{"compound": "NiSn2", "space_group": "Pnma", "system": "(010) surface, 8.0 Å film", "method": "HSE06 hybrid DFT", "near-Fermi-level density of states (DOS, window half-width ≈ 0.2 eV) [states/eV per atom]": 0.423}
{"compound": "Ta2MoCo9", "space_group": "P4/mmm", "method": "DFT (PBEsol)", "near-Fermi-level density of states (DOS, window half-width ≈ 0.4 eV) [states/eV per atom]": 0.962}
{"compound": "MgLa2HfO6", "space_group": "R-3", "system": "(11-20)-oriented surface, 5.7 Å film", "method": "HSE06 hybrid DFT", "mean NN distance [Å]": 2.058, "film thickness t from the outermost nuclear positions [Å]": 5.069, "minimum distance between any two atoms [Å]": 1.948}
{"compound": "MgYAl4", "space_group": "Immm", "system": "(1 0 0)-oriented surface, 6.7 Å film", "method": "HSE06 hybrid DFT", "remark": "doubtful: it includes the strain energy of another functional's geometry", "E_surf [J m-2]": 1.13}
{"compound": "Sc2Rh4ZnAgB", "space_group": "I4mm", "method": "HISS", "near-Fermi-level density of states (DOS, window half-width ≈ 0.4 eV) [states/eV per atom]": 0.155, "Hill-averaged shear modulus GH [GPa]": 57.41, "Hill-averaged Young's modulus [GPa]": 154.6, "maximum zone-centre vibrational frequency of the computational cell [cm-1]": 610.6, "energy of mixing ΔE_mix (reference states: Sc2Rh4Zn2B and Sc2Rh4Ag2B, both in space group I4/mmm) [meV atom⁻¹]": -11.62, "Poisson's ratio (Voigt–Reuss–Hill average)": 0.347}
{"compound": "Ca3Hf2TaN6", "space_group": "C2/m", "system": "(1 0 0)-oriented surface, 6.9 Å film", "method": "DFT (PBEsol)", "near-Fermi-level density of states (DOS, window half-width ≈ 0.2 eV) [states/eV per atom]": 0.216}
{"compound": "ScPtGe", "space_group": "Pnma", "method": "r2SCAN-L", "remark": "doubtful: it includes the strain energy of another functional's geometry", "E_form [eV per atom]": -1.04}
{"compound": "GaGe2Bi", "system": "film with its surfaces parallel to the (110) planes, about 8 Å thick", "method": "DFT (PBEsol)", "WF [eV]": 4.28}